Calculated properties

[PBE+D3(BJ)] Al4TeSe2S (space group P3m1), -1.6% uniaxial strain along [1-100]: ⟨ε⊥⟩ = 0.352 %
[GGA-PBEsol] rutile TiO2, +3% uniaxial deformation along [110]: ⟨ε⊥⟩ = -0.319 %
[PBE+D3(BJ)] ordered SnS0.5Se1.5 (space group #164), +2% uniaxial deformation along [1-100]: ⟨ε⊥⟩ = -0.651 %
[GGA-PBEsol] bismuth chromium oxide (BiCrO3) (space group #155), -2% uniaxial deformation along [0001]: ⟨ε⊥⟩ = 0.638 %
[r²SCAN] zirconium nitride (ZrN) (space group #194), -0.5% uniaxial deformation along [0001]: ⟨ε⊥⟩ = 0.089 %
[r2SCAN+D3(BJ)] H3TeCCl3 (space group #14), +2% uniaxial deformation along [010]: ⟨ε⊥⟩ = -0.694 %
[r²SCAN] calcite-type NiCO3, -1% uniaxial deformation along [11-20]: ⟨ε⊥⟩ = 0.317 %
[GGA-PBE] Al2Ga2Sc3LuO12 (space group #146), +1.2% uniaxial deformation along [0001]: ⟨ε⊥⟩ = -0.216 %
[GGA-PBEsol] Ga2In2As3Sb (space group #160), -1.5% uniaxial deformation along [0001]: ⟨ε⊥⟩ = 0.389 %
[GGA-PBE] magnesium zirconium titanium sulfide (Mg2ZrTiS6) (space group #146), -3% uniaxial deformation along [11-20]: ⟨ε⊥⟩ = 0.968 %
[r²SCAN] ordered Ge2.5Si0.5N4 (space group #166), -1.2% uniaxial deformation along [1-100]: ⟨ε⊥⟩ = 0.229 %
[GGA-PBEsol] tetragonal RuNb, -0.5% uniaxial deformation along [110]: ⟨ε⊥⟩ = 0.201 %
[GGA-PBEsol] NiCu9 intermetallic (space group #187), +2% uniaxial deformation along [11-20]: ⟨ε⊥⟩ = -0.607 %
[r2SCAN+D3(BJ)] BiTeCl (space group #186), -0.75% uniaxial deformation along [0001]: ⟨ε⊥⟩ = 0.154 %
[GGA-PBEsol] scandium thallium selenide (ScTlSe2) (space group #166), -3.6% uniaxial deformation along [0001]: ⟨ε⊥⟩ = 1.195 %
[r²SCAN] bismuth ruthenium oxide (BiRuO3) (space group #161), -1.2% uniaxial deformation along [0001]: ⟨ε⊥⟩ = 0.254 %
[GGA-PBEsol] nickel copper antimonide (NiCu8Sb3) (space group #119), +0.5% uniaxial deformation along [001]: ⟨ε⊥⟩ = -0.173 %
[PBE+D3(BJ)] In4Te2SeS (space group #156), -0.5% uniaxial deformation along [11-20]: ⟨ε⊥⟩ = 0.148 %
[GGA-PBEsol] Cd6S3SeTe2 (space group #156), -0.75% uniaxial deformation along [11-20]: ⟨ε⊥⟩ = 0.283 %
[GGA-PBEsol] rutile-type SiO2, +3% uniaxial deformation along [110]: ⟨ε⊥⟩ = -0.254 %
[GGA-PBEsol] LiNO3 (space group #167), +1.5% uniaxial deformation along [11-20]: ⟨ε⊥⟩ = -0.323 %
[GGA-PBE] Cu2NF (space group #115), +2.4% uniaxial deformation along [110]: ⟨ε⊥⟩ = -1.032 %
[GGA-PBE] scandium indium gallium nitride (Sc2In3GaN6) (space group #99), +2.4% uniaxial deformation along [001]: ⟨ε⊥⟩ = -0.642 %
[GGA-PBEsol] Co2PdPtNi2 intermetallic (space group #156), -0.8% uniaxial deformation along [0001]: ⟨ε⊥⟩ = 0.198 %
[GGA-PBEsol] chalcopyrite SnBeAs2, +1% uniaxial deformation along [110]: ⟨ε⊥⟩ = -0.217 %
[PBE+D3(BJ)] Sb2Se2Te (space group #166), -0.5% uniaxial deformation along [1-100]: ⟨ε⊥⟩ = 0.168 %
[GGA-PBEsol] ordered Si0.5Ge0.5 (space group #164), -4.5% uniaxial deformation along [0001]: ⟨ε⊥⟩ = 0.860 %
[GGA-PBE] gold lead oxide (AuPbO2) (space group #194), -0.8% uniaxial deformation along [0001]: ⟨ε⊥⟩ = 0.433 %
[r²SCAN] Sn2PbSi (space group R3m), +1% uniaxial strain along [0001]: ⟨ε⊥⟩ = -0.188 %
[GGA-PBEsol] 10H-SiC (space group P3m1), +1% uniaxial strain along [0001]: ⟨ε⊥⟩ = -0.091 %
[GGA-PBEsol] Zr4Hf2CB5 (space group #156), -1% uniaxial deformation along [0001]: ⟨ε⊥⟩ = 0.346 %
[GGA-PBE] ordered HgS0.5Se0.5 (space group #156), +0.5% uniaxial deformation along [0001]: ⟨ε⊥⟩ = -0.149 %